Ti2VC3 in Immm by PBEsol with the coupling to phonons => γ 7.40 mJ/(mol K²)